{"compound": "Sn2As2Se5", "space_group": "No. 164", "method": "r²SCAN with spin–orbit coupling", "valence spin splitting [meV]": 0.00, "valence spin splitting coefficient α [eV Å]": 0.00, "conduction spin splitting [meV]": 0.00, "conduction spin splitting coefficient α [eV Å]": 0.00}